TiSi3C4 (P-4m2, no. 115), +2.4% uniaxial strain along [001] by HSE06 => theoretical band gap Eg 1.76 eV
KNbO2S (P4mm, no. 99), +3% biaxial strain in the (001) plane by GW (G0W0@PBE) => theoretical minimum direct band gap 3.406 eV